Simulation summary

| formula | symmetry | theory | result |
|---|---|---|---|
| CuPt₂Fe | P4/mmm, tetragonal | r²SCAN | electric field gradient V_zz at Fe 1.12 ×10²¹ V/m²; iron electric field gradient (EFG) asymmetry parameter 0.00; electric field gradient V_zz at Cu -0.50 ×10²¹ V/m²; copper electric field gradient (EFG) asymmetry parameter 0.00; magnitude of C_Q(Cu) 2.66 MHz; highest pure quadrupole resonance frequency of copper 1.33 MHz |
| Y₈Ge₃AsTe₃ | R3̄m, rhombohedral | r2SCAN+rVV10 | electric field gradient V_zz at Ge 1.63 ×10²¹ V/m²; germanium electric field gradient (EFG) asymmetry parameter 0.08; magnitude of C_Q(Ge) 7.74 MHz; highest pure quadrupole resonance frequency of germanium 1.29 MHz; electric field gradient V_zz at As 1.06 ×10²¹ V/m²; arsenic electric field gradient (EFG) asymmetry parameter 0.00 |
| ScFe2GaC | Cmcm | r²SCAN | electric field gradient V_zz at Sc 2.38 ×10²¹ V/m²; scandium electric field gradient (EFG) asymmetry parameter 0.16; magnitude of C_Q(Sc) 12.7 MHz; highest pure quadrupole resonance frequency of scandium 2.71 MHz; electric field gradient V_zz at Fe -4.14 ×10²¹ V/m²; iron electric field gradient (EFG) asymmetry parameter 0.82 |
| MnMgTl₂Cl₆ | P2₁/c, monoclinic | r2SCAN+U+rVV10 | electric field gradient V_zz at Tl 4.07 ×10²¹ V/m²; thallium electric field gradient (EFG) asymmetry parameter 0.59; electric field gradient V_zz at Mg 0.075 ×10²¹ V/m²; magnesium electric field gradient (EFG) asymmetry parameter 0.27; magnitude of C_Q(Mg) 0.360 MHz; highest pure quadrupole resonance frequency of magnesium 0.106 MHz |
| ZnZr₂Si | Amm2, orthorhombic | r²SCAN | electric field gradient V_zz at Zn 2.28 ×10²¹ V/m²; zinc electric field gradient (EFG) asymmetry parameter 0.15; magnitude of C_Q(Zn) 6.74 MHz; highest pure quadrupole resonance frequency of zinc 2.01 MHz; electric field gradient V_zz at Si -0.78 ×10²¹ V/m²; silicon electric field gradient (EFG) asymmetry parameter 0.21 |
| AlScSr₂S₅ | Cmc2₁, orthorhombic | r²SCAN | electric field gradient V_zz at Sc 1.08 ×10²¹ V/m²; scandium electric field gradient (EFG) asymmetry parameter 0.50; magnitude of C_Q(Sc) 5.76 MHz; highest pure quadrupole resonance frequency of scandium 1.20 MHz; electric field gradient V_zz at Al -1.56 ×10²¹ V/m²; aluminum electric field gradient (EFG) asymmetry parameter 0.81 |
| RuAl3 | Cmcm | r²SCAN | electric field gradient V_zz at Ru -6.38 ×10²¹ V/m²; ruthenium electric field gradient (EFG) asymmetry parameter 0.61; magnitude of C_Q(Ru) 70.9 MHz; highest pure quadrupole resonance frequency of ruthenium 20.0 MHz |
| LaYPdAg | Amm2 | r²SCAN | electric field gradient V_zz at Pd -10.8 ×10²¹ V/m²; palladium electric field gradient (EFG) asymmetry parameter 0.87; magnitude of C_Q(Pd) 173 MHz; highest pure quadrupole resonance frequency of palladium 46.8 MHz; electric field gradient V_zz at Ag 7.06 ×10²¹ V/m²; silver electric field gradient (EFG) asymmetry parameter 0.38 |
| Ni2Cu | P-3m1 | r²SCAN | electric field gradient V_zz at Ni -1.58 ×10²¹ V/m²; nickel electric field gradient (EFG) asymmetry parameter 0.00; magnitude of C_Q(Ni) 6.19 MHz; highest pure quadrupole resonance frequency of nickel 3.10 MHz; electric field gradient V_zz at Cu -0.42 ×10²¹ V/m²; copper electric field gradient (EFG) asymmetry parameter 0.00 |
| RuFe₂Ta | P4mm, tetragonal | r²SCAN | electric field gradient V_zz at Ta 5.84 ×10²¹ V/m²; tantalum electric field gradient (EFG) asymmetry parameter 0.00; magnitude of C_Q(Ta) 448 MHz; highest pure quadrupole resonance frequency of tantalum 96.0 MHz; electric field gradient V_zz at Ru -2.77 ×10²¹ V/m²; ruthenium electric field gradient (EFG) asymmetry parameter 0.00 |
| Bi₃Zr₂Sc₃ | P6₃/mcm, hexagonal | r²SCAN | electric field gradient V_zz at Sc -1.94 ×10²¹ V/m²; scandium electric field gradient (EFG) asymmetry parameter 0.22; magnitude of C_Q(Sc) 10.3 MHz; highest pure quadrupole resonance frequency of scandium 2.20 MHz; electric field gradient V_zz at Zr -1.45 ×10²¹ V/m²; zirconium electric field gradient (EFG) asymmetry parameter 0.00 |
| MnRb₂I₄ | P2₁/m, monoclinic | r2SCAN+U+rVV10 | electric field gradient V_zz at Mn 0.59 ×10²¹ V/m²; manganese electric field gradient (EFG) asymmetry parameter 0.95; magnitude of C_Q(Mn) 4.68 MHz; highest pure quadrupole resonance frequency of manganese 1.25 MHz |